With DFT-PBEsol, we obtain for Zn2Cd4SeTe5 [#156] a min. optical phonon freq. at Γ (imag. as negative) of 20.20 cm^-1.

With PET-MAD-S 1.6 (machine-learned potential), we obtain for CsRbLi2S2 [P4mm] a min. optical phonon freq. at Γ (imag. as negative) of 65.96 cm^-1, an average κL at 300 K of 1.654 W m⁻¹ K⁻¹, an in-plane (⊥ c) lattice thermal conductivity at 300 K of 2.120 W m⁻¹ K⁻¹, a lattice thermal conductivity parallel to c (300 K) of 0.720 W m⁻¹ K⁻¹ and a Tr(κL)/3 at 300 K with zero isotopic mass variance of 1.661 W m⁻¹ K⁻¹.